Computed values

r2SCAN ΔSCF on r2SCAN+rVV10 geometries run on hydroxylated β-Ga2O3(010), with 5.8 terminal OH and 5.8 bridging OH per nm², surface Ga atom (bonded to 5 O, and to O of the adsorbate; 1.7 Å below the adsorbate-free surface's top heavy atom) beside reacted HCOOH (split into CHO2 (on Ga) and H (on O)), coverage 0.73 per nm² (remark: its lab check passed, but had no case like this; its calibration, in a metal, may not carry over; other products may be lower) finished: binding energy Eb of the gallium 2p3/2 level with respect to the vacuum level of the surface without adsorbates (calibrated to one measured line) = 1122.47 eV